compound & system & functional & remark & segregation energy from a substitutional site in bulk NiAl (negative if bound) (most stable site) [eV] \\
\hline
Mo substituting for Ni at the Σ3 (112)[1-10] symmetric tilt grain boundary in CsCl-type NiAl & one solute atom per 0.80 nm² & DFT (r2SCAN) & not checked against measurements & -0.44 \\